DFT results

Na2PbP4O12 (space group P4/nbm) | DFT-HSE06 | calculated minimum direct energy gap 6.56 eV | mass density 3.78 g/cm3
Rb2CdF4 (space group I4/mmm) | r²SCAN+rVV10 | magnetic moment 0.00 μB/atom